Computed values

Calculations on CeHf<sub>2</sub>N<sub>4</sub> (Cmcm) with r2SCAN yield an electrons per atom (filled shells, N 2p) of 4.0 and a band centre from the Fermi level (filled shells, N 2p) of -2.62 eV.
Calculations on Sr<sub>2</sub>Ir<sub>3</sub>CuSn<sub>4</sub> (P-4m2) with r2SCAN yield a density of 9.56 g/cm³.